First-principles data

[rMS-RPBEl] BaAu2Al2 (C2/m), at 0.5 GPa (remark: doubtful: it includes the strain energy of another functional's geometry): enthalpy relative to the P4/nmm structure = 62.93 meV/atom